Computed values

[transition-state theory on rev-vdW-DF2//r2SCAN+rVV10] clean TiSi2(001) with the C54 structure, reaction [C4H10O3P]H* + Hf(NMe2)4 → [C4H10O3P]Hf(NMe2)3* + HNMe2 (Hf(NMe2)4 = tetrakis(dimethylamido)hafnium) at a full inhibitor layer of butylphosphonic acid (bound by BuPO3H2 → PC4H10O3* + H*; 3.8 per nm²), A = 1.57 nm², P = 10 Pa (remark: not checked against measurements; from a constrained structure, not a true saddle; other bonds change too; the slab has a lower form; the top may be a constrained point on the way into the layer; with estimated vibrations): log10 of the net rate per site in s⁻¹, ignoring competing reactions (150 °C) = -3.2, log10 of the net rate per site in s⁻¹, ignoring competing reactions (250 °C) = -3.9, log10 of the net rate per site in s⁻¹, ignoring competing reactions (350 °C) = -4.3
[transition-state theory on optB88-vdW//r2SCAN+rVV10] a-Si3N4 with 4.3 NH2/nm² and 4.3 NH/nm², reaction N-H* + Mo(NMe2)4 → N-Mo(NMe2)3* + HNMe2 (Mo(NMe2)4 = tetrakis(dimethylamido)molybdenum) at a full inhibitor layer of acetic acid (bound by AcOH + NH2* → C2H3O2* + NH3; 4.3 per nm²), less one molecule per cell,, A = 1.16 nm², P = 10 Pa (remark: not checked against measurements; its edge-sharing tetrahedra may be unusually reactive; its electronic state is in doubt; one patch of a glass that a learned potential made; the slab has a lower form; with estimated vibrations): log10 of the net rate per site in s⁻¹, ignoring competing reactions (150 °C) = -13.2, log10 of the net rate per site in s⁻¹, ignoring competing reactions (250 °C) = -11.6, log10 of the net rate per site in s⁻¹, ignoring competing reactions (350 °C) = -10.5
[transition-state theory on HSE06-D3(BJ)//r2SCAN+rVV10] native cobalt oxide, modelled as wurtzite CoO(0001) with 5.7 bridging OH/nm², reaction O-H* + Ru(EtCp)2 → O-Ru(EtCp)* + EtCpH (Ru(EtCp)2 = bis(ethylcyclopentadienyl)ruthenium) at a full inhibitor layer of acetic acid (bound by AcOH + OH* → C2H3O2* + H2O; 5.7 per nm²), less one molecule per cell,, A = 1.40 nm², P = 10 Pa (remark: not checked against measurements; from a constrained structure, not a true saddle; with estimated vibrations): log10 of the net rate per site in s⁻¹, ignoring competing reactions (150 °C) = -40.2, log10 of the net rate per site in s⁻¹, ignoring competing reactions (250 °C) = -32.7, log10 of the net rate per site in s⁻¹, ignoring competing reactions (350 °C) = -27.6
[transition-state theory on optB88-vdW//r2SCAN+rVV10] bare (110) face of tungsten, reaction Hf(OiPr)4 → C12H27HfO4* + H* (by C-H scission; Hf(OiPr)4 = tetraisopropoxohafnium), A = 1.48 nm², P = 10 Pa (remark: r2SCAN+rVV10 missed its lab check on sticking probabilities; with estimated vibrations): log10 of the net rate per site in s⁻¹, ignoring competing reactions (150 °C) = 4.1, log10 of the net rate per site in s⁻¹, ignoring competing reactions (250 °C) = 4.1, log10 of the net rate per site in s⁻¹, ignoring competing reactions (350 °C) = 4.0, log10 of the net rate per site in s⁻¹, ignoring competing reactions (450 °C) = 4.0
[transition-state theory on rev-vdW-DF2//r2SCAN+rVV10] bare (0001) face of cobalt, reaction BuSH → SBu* + H* (by S-H scission; BuSH = butanethiol), A = 0.84 nm², P = 10 Pa (remark: this method missed its lab check on sticking probabilities): log10 of the net rate per site in s⁻¹, ignoring competing reactions (150 °C) = 4.4, log10 of the net rate per site in s⁻¹, ignoring competing reactions (250 °C) = 4.4, log10 of the net rate per site in s⁻¹, ignoring competing reactions (350 °C) = 4.3, log10 of the net rate per site in s⁻¹, ignoring competing reactions (450 °C) = 4.3
[transition-state theory on r2SCAN+rVV10] NH2/OH/NH-terminated amorphous Si2N2O (1.7, 3.4 and 3.4 groups/nm², respectively), reaction O-H* + Ge2H6 → O-GeH2(GeH3)* + H2, A = 1.18 nm², P = 10 Pa (remark: this method missed its lab check on sticking probabilities; its edge-sharing tetrahedra may be unusually reactive; one patch of a glass that a learned potential made; the slab has a lower form; with estimated vibrations): log10 of the net rate per site in s⁻¹, ignoring competing reactions (150 °C) = -15.9, log10 of the net rate per site in s⁻¹, ignoring competing reactions (250 °C) = -13.0, log10 of the net rate per site in s⁻¹, ignoring competing reactions (350 °C) = -11.0, log10 of the net rate per site in s⁻¹, ignoring competing reactions (450 °C) = -9.5
[transition-state theory on ωB97M-V//r2SCAN+rVV10] model SiOCH: methylated a-SiO2, 2.8 Si-CH3 nm⁻², 1.4 OH nm⁻², reaction O-H* + Hf(NMe2)4 → O-Hf(NMe2)3* + HNMe2 (Hf(NMe2)4 = tetrakis(dimethylamido)hafnium) at a full inhibitor layer of bis(dimethylamino)dimethylsilane (bound by SiMe2(NMe2)2 + H* → SiC4H12N* + C2H7N; 0.7 per nm²), A = 1.45 nm², P = 10 Pa (remark: not checked against measurements; from a constrained structure, not a true saddle; one patch of a glass that a learned potential made; the slab may have a lower form; the top may be a constrained point on the way into the layer; with estimated vibrations): log10 of the net rate per site in s⁻¹, ignoring competing reactions (150 °C) = -2.7, log10 of the net rate per site in s⁻¹, ignoring competing reactions (250 °C) = -3.2, log10 of the net rate per site in s⁻¹, ignoring competing reactions (350 °C) = -3.5
[transition-state theory on r2SCAN+rVV10] bare Ru(0001), reaction HfCp(NMe2)3 → C11H22HfN3* + H* (by C-H scission; HfCp(NMe2)3 = (cyclopentadienyl)tris(dimethylamido)hafnium) at a full inhibitor layer of butanoic acid (bound by nPrCOOH → C4H7O2* + ½ H2; 6.3 per nm²), 1.57 nm² cell, gas at 10 Pa (remark: not checked against measurements; a surface atom is drawn up, over an unknown barrier; from a constrained structure, not a true saddle; the final products' energy is unknown; with estimated vibrations): log10 of the net rate per site in s⁻¹, ignoring competing reactions (150 °C) = -96.1, log10 of the net rate per site in s⁻¹, ignoring competing reactions (250 °C) = -79.1, log10 of the net rate per site in s⁻¹, ignoring competing reactions (350 °C) = -67.5